First-principles data

According to DFT-PBEsol, CuPd intermetallic in Pm-3m, No. 221 (under [100] uniaxial tensile stress) has a true tensile stress at 1% strain of 0.51 GPa and a true tensile stress at 2.5% strain of 1.04 GPa. According to DFT (r2SCAN), SiC in P63mc (6H polytype, in tension along [10-10], other stresses relaxed) has a true tensile stress at 15% strain of 51.6 GPa, a true tensile stress at 17.5% strain of 52.7 GPa, a true tensile stress at 18.8% strain of 51.5 GPa and a true tensile stress at 20% strain of 49.0 GPa. According to DFT-PBEsol, the indium nitride InN in P6₃mc, No. 186 (wurtzite-type, stretched along [0001] with transverse and shear stresses relaxed to zero) has a true tensile stress at 20% strain of 21.5 GPa. At the DFT-PBEsol level, the cadmium sulfide CdS in P6₃mc, No. 186 (wurtzite-type, stretched along [2-1-10] with transverse and shear stresses relaxed to zero) shows a true tensile stress at 20.9% strain of 6.27 GPa and a true tensile stress at 21.2% strain of 6.01 GPa.